Simulation summary

- dissociation of adsorbed MoO2Cl into adsorbed MoO2 and Cl on Mo(110): r2SCAN+rVV10//rev-vdW-DF2 (remark: the same calculation in rev-vdW-DF2 missed its lab check; the saddle is mainly another motion than the bond's breaking) barrier height from the adsorbed reactant to the transition state 0.26 eV
- Cl-for-Ni substitution at the (111) twin interface in MnP-type NiSi, 1.14 nm² per solute atom: RPBE (remark: not checked against measurements; the cut leaves faces that lie above the crystal's plain ones) change in ideal work of separation per segregant atom, Rice-Wang thermodynamic model, segregant remaining at its as-fractured site (negative if embrittling) -4.22 eV
- glassy AlF3, reaction AlBr2* + F* + SiBr4(g) → AlBr3* + SiFBr3(g) at a top Al atom (originally bonded to 5 F), simulation cell with a 1.39 nm² cross-section parallel to the surface: r2SCAN+rVV10 (remark: not checked against measurements; a state may be metastable; one site of one small amorphous model) ΔE_uptake of the ligand 0.63 eV
- bare Ru(0001) slab, reaction HfI4 → HfI3* + I* at a full inhibitor layer of acetic acid (bound by AcOH → C2H3O2* + ½ H2; 7.6 per nm²), less one molecule per cell,, 1.57 nm² periodic slab, gas held at 10 Pa: transition-state theory on rev-vdW-DF2//r2SCAN+rVV10 (remark: not checked against measurements; from a constrained structure, not a true saddle; the top may be a constrained point on the way into the layer; with estimated vibrations) log10 of the site-normalised net rate (s⁻¹) at 150 °C, parallel reactions not considered -5.9, log10 of the site-normalised net rate (s⁻¹) at 250 °C, parallel reactions not considered -4.9, log10 of the site-normalised net rate (s⁻¹) at 350 °C, parallel reactions not considered -4.2
- reaction Al(C2H5)* + H* → Al* + C2H6* on Al-terminated γ-TiAl(110): rev-vdW-DF2 r(Al···C) of the scissile bond in the transition structure 2.21 Å, d(C–H) at the transition state for the incipient bond 1.50 Å, ν‡ (magnitude of the imaginary frequency, fixed slab) 1340 cm⁻¹, net charge on the adsorbate at the saddle point (Bader partitioning) -0.52 e, E_ZPE(TS) − E_ZPE(IS) -0.05 eV
- Au2CaGe2 in I4/mmm, cell and coordinates from the r²SCAN meta-GGA: r2SCAN + Boltzmann transport with a constant mean free path (remark: not checked against measurements) three-axis-averaged transverse orbital Δρ/ρ(0) at Bℓ = 100 T nm (ℓ the mean free path) 0.89 %, three-axis-averaged transverse orbital Δρ/ρ(0) at Bℓ = 1000 T nm (ℓ the mean free path) 25 %, three-axis-averaged longitudinal orbital magnetoresistance at Bλ = 100 T·nm 0.25 %, three-axis-averaged longitudinal orbital magnetoresistance at Bλ = 1000 T·nm 8.0 %
- BuNH2 adsorbed on 4H-SiC(0001), with one OH on each top Si atom, coverage 1.02 per nm², intact: HSE06-D3//r2SCAN+rVV10 (remark: not checked against measurements; an idealized termination) E_ads (negative for stable adsorption) -0.73 eV
- dissociative electron attachment to gas-phase AlOBr yielding AlBr⁻ + O: PBE0-D3(BJ)//ωB97X-D3(BJ) (remark: not checked against measurements) thermodynamic threshold (T = 0 K) 3.78 eV
- gas-phase reaction Mo(nPr)Cl5 → MoCl5 + nPr: r2SCAN-D4//PBE0-D3(BJ) enthalpy of bond dissociation at 298 K 60.0 kJ/mol
- the reaction HCO* → CH* + O* on Si-terminated NbSi2(10-12): r2SCAN+rVV10//rev-vdW-DF2 (remark: not checked against measurements; the surface itself rearranges) reaction energy with each species adsorbed separately -1.97 eV
- polar orthorhombic (Pca21) HfO2, at zero stress: r2SCAN+rVV10 mean static relative permittivity at constant strain 20.9, static relative permittivity ε_r along the long axis a at constant strain 18.7, ε_b at fixed strain (static) 22.8, ε_cc(0) at fixed strain, c being the polar axis 21.3
- beta-Ta2H in C222, axes labelled in order of increasing length, a to c: PBEsol + Boltzmann transport with electron-phonon scattering (remark: the same calculation in r2SCAN missed its lab check on Hall coefficients for a constant mean free path) ordinary R_H at 295 K (H ∥ a, low-field limit, negative if electron-like) 1.65 ×10⁻¹⁰ m³/C, low-field ordinary Hall constant at 295 K for a field applied along the b direction (positive if hole-like) 1.58 ×10⁻¹⁰ m³/C, 295 K low-field ordinary Hall coefficient (B along c, electrons negative, holes positive) 1.00 ×10⁻¹⁰ m³/C, low-field ordinary Hall constant at 295 K, averaged over field directions (positive if hole-like) 1.41 ×10⁻¹⁰ m³/C, 295 K Hall mobility calculated from directional means (phonon scattering only) 13 cm2/V·s
- gas-phase reaction MoH2Cp2 + SiH3NHSiH3 → MoH(N(SiH3)2)Cp2 + H2, second reactant: a molecular model of an imide bridge; surface modeled: silicon nitride: PBE0-D3(BJ)//ωB97X-D3(BJ) (remark: not checked against measurements) molar reaction enthalpy Δ_rH at T = 298 K 10.4 kJ/mol
- gas-phase reaction InH2(OH)⁻ → InH2⁻ + OH: ωB97M-V//ωB97X-D3(BJ) (remark: not checked against measurements) dissociation energy (T = 0 K) 3.13 eV
- theta-Al2O3 in C2/m, vacancy of O, charge +1, spin 1/2, on the O site with 3 Al at a mean 1.83 Å, about Cs symmetry, nucleus: O with 3 Al at 1.74 to 1.89 Å, 1.74 Å from the atom with the most spin, mean of 2 alike: r2SCAN on HSE06 geometries (remark: this charge is never the stable one) quadrupolar coupling constant χ of oxygen-17 3.85 MHz, Voronoi spin population of the atom 0.039 electrons
- the reaction Al(C2H5)3Cl* → Al(C2H5)3* + Cl* on Al/Co-terminated CoAl(110): rev-vdW-DF2 (remark: this method puts whole depositions too far uphill) reaction energy with each species adsorbed separately -0.39 eV
- gas-phase reaction GaH3(AsH3) → GaH3 + AsH3: ωB97M(2)//PBE0-D3(BJ) (remark: this method missed its lab check) enthalpy of bond dissociation at 298 K 38.4 kJ/mol
- periodic (100) heterostructure of rutile-structured TiO2 and HfO2, space group P2, fully relaxed cell, 5/1 cation-plane repeat: r2SCAN+rVV10 (remark: not checked against measurements; the rutile cell can't hold a distortion that may lower it) effective coordination number (ECN) of hafnium 6, maximum hafnium offset with respect to its site in the ideal structure 0.00 Å, maximum oxygen offset with respect to its site in the ideal structure 0.12 Å
- Ag in Fm-3m, decohesion at a (111) layer of copper atoms substituting for silver, Cu areal density 3.42 nm⁻², i.e. 1 per 4 in-plane primitive cells, uncharged cell, interlayer spacing 2.37 Å at the cut: DFT (r2SCAN) rigid decohesion energy at an opening of 2.2 Å 1.779 J/m^2, unrelaxed W_sep at large separation 1.994 J/m^2
- dried amorphous SiO2 surface exposing strained Si sites (free OH density 1.4 nm⁻²), reaction O-H* + PH3 → O-PH2* + H2, 1.45 nm² periodic slab, gas held at 10 Pa: transition-state theory on r2SCAN+rVV10 (remark: this method missed its lab check on sticking probabilities; one patch of a glass that a learned potential made; other bonds change too; the slab has a lower form; with estimated vibrations) lg(A/s⁻¹) for the forward reaction of the adsorbed reactant, T = 250 °C 11.4, log10 of the first-order rate constant for reaction of the adsorbed species, in s⁻¹, at 250 °C -19.1
- a-InGaZnO (In:Ga:Zn = 1:3:6), Ga atom (bonded to 4 O; 3.39 Å from the defect) at interstitial H (charge -1; as H on metal; nearest metals Zn at 1.6 Å, Zn at 1.6 Å, In at 2.7 Å, Zn at 3.1 Å and Zn at 3.2 Å): LAK on r2SCAN geometries (remark: such values missed their lab check; a learned potential made the glass; usually not the lowest form at this charge; includes a lasting rearrangement of the glass) ⁷¹Ga C_Q 8.7 MHz
- isolated system of one neutral calcium atom and one neutral indium atom, lowest-energy state found, zero impact parameter, as a function of c.m. collision energy: scalar-relativistic Hartree-Fock (remark: not checked against measurements) minimum interatomic separation R_min in a collision at 1 eV 2.532 Å, minimum interatomic separation R_min in a collision at 3 eV 2.199 Å, minimum interatomic separation R_min in a collision at 10 eV 1.810 Å, minimum interatomic separation R_min in a collision at 30 eV 1.465 Å, minimum interatomic separation R_min in a collision at 100 eV 1.119 Å, minimum interatomic separation R_min in a collision at 300 eV 0.839 Å
- gaseous WH2F, name: fluorodihydridotungsten: PBE0-D3(BJ)//ωB97X-D3(BJ) (remark: not checked against measurements) vertical ionization potential 8.77 eV, adiabatic ionization energy (AIE) 8.54 eV, vertical electron affinity (VEA) 0.61 eV, electron affinity (adiabatic) 1.05 eV, first VDE of the corresponding monoanion 1.77 eV
- Al2SiO5 glass, one H2O molecule, transition state at the bottleneck of one cell, in a ring of 3 Al, 4 Si and 7 O atoms, centered 1.45 Å from the nearest atom of the unperturbed glass, shortest contact H–O 1.71 Å: r2SCAN+rVV10 (remark: a learned potential made the glass; for the intact gas, which may also react with the glass) 7th highest harmonic frequency from the guest-only partial Hessian 470 cm⁻¹, 8th highest harmonic frequency from the guest-only partial Hessian 340 cm⁻¹
- cubic InP in F-43m, Ta-for-In substitution, charge-neutral, N↑ − N↓ = 2: DFT (r2SCAN) distance between Ta and its 4 nearest P neighbours 2.45 Å, force constant k of the Ta–P stretch (4 nearest P atoms) 8.3 eV/Å²
- a-InGaZnO (In:Ga:Zn = 2:1:2), O atom (neighbours Zn at 2.03 Å (which has 4 O), In at 2.09 Å (5 O), In at 2.12 Å (5 O), In at 2.34 Å (6 O); 2.43 Å from the defect) at an O vacancy (charge +2; the missing O was bonded to 2 In and 2 Zn; nearest metals In at 2.4 Å, Zn at 2.7 Å, In at 2.8 Å, Zn at 3.2 Å and In at 3.6 Å): HSE06 ΔSCF on r2SCAN geometries (remark: not checked against measurements; a learned potential made the glass; includes a lasting rearrangement of the glass; without the cell's charged background, about 0.2 eV higher per unit of positive charge) O 1s core-level binding energy shift relative to the O average in the defect-free film 0.59 eV
- wurtzite AlN with Mg on 25% of the cation sites and Sn on 25% of the cation sites, stress-free, one quasi-random Al24Mg12Sn12N48 cell, single domain: DFT (PBEsol) (remark: not checked against measurements) elastic stiffness coefficient c11 (Voigt notation) 275 GPa, elastic stiffness coefficient c12 (Voigt notation) 112 GPa, elastic stiffness coefficient c13 (Voigt notation) 93 GPa, elastic stiffness coefficient c33 (Voigt notation) 260 GPa, elastic stiffness coefficient c44 (Voigt notation) 77 GPa
- a Si dangling bond (backed by three C) near the interface of SiO2 on the polar faces of 4H-SiC (model 2), 0.7 Å into the 4H-SiC from interface 1, the Si face, (0001), of 4H-SiC against SiO2, total charge 0, reaction: Si• + H2 → Si-H + H: r2SCAN+rVV10 (remark: one path at one site in one model; the same calculation in HSE06 missed its lab check) initial-state energy relative to the isolated neutral dangling bond and gas-phase H2 0.38 eV, TS energy referenced to the separated reactants, neutral dangling bond and gas-phase H2 0.95 eV, energy of the separated products relative to the separated reactants 0.86 eV
- AlI3 adsorbed on Al/Sc-terminated Al3Sc(111): rev-vdW-DF2 minimum Al(ads)-Al(surf) bond distance 2.71 Å, shortest adsorbate-to-substrate Al–Sc bond distance 3.09 Å, shortest adsorbate-to-substrate I–Sc bond distance 3.12 Å, longest Al–I bond in the adsorbed species 2.73 Å
- amorphous InGaO_x (In/Ga = 1/5), Ga atom (with a share of the trapped electrons; neighbours O at 1.88, 1.91 and 2.11 Å; nearest metal Ga at 2.44 Å; 1.47 Å from the defect) at an O vacancy (charge 0; the missing O was bonded to 3 Ga; nearest metals Ga at 1.5 Å, Ga at 1.8 Å, Ga at 2.1 Å, Ga at 3.2 Å and Ga at 3.5 Å): r2SCAN ΔSCF (remark: not checked against measurements; a learned potential made the glass) Ga 2p core-level binding energy shift relative to the Ga average in the defect-free film -0.35 eV
- otherwise hydrogen-covered silicon (001)-(2×1) surface with SB steps in the rebonded configuration, reaction SnCl4(g) → SnCl3* + Cl* (dissociative adsorption) at the two atoms of the upper terrace's last dimer (bare Si and bare Si), cell cross-section 4.73 nm² parallel to the surface: RPBE//r2SCAN+rVV10 (remark: not checked against measurements; a bare dimer is flat rather than buckled in some state) ΔE_rxn from the separated reactants to the product -2.26 eV
- clean GaN(10-10) surface, S atom (in SH; bonded to H, and to Ga of the surface) of reacted H2S (split into SH (on Ga) and H (on N)), 1.01 nm⁻² coverage: r2SCAN on r2SCAN+rVV10 geometries (remark: other products may be lower) S Bader charge (ground state) -0.41 e, Bader charge of S with the core hole (hole charge included) -0.23 e, number of electrons gained by the adsorbate on core-hole formation from Bader analysis, which overestimates the charge transfer 0.34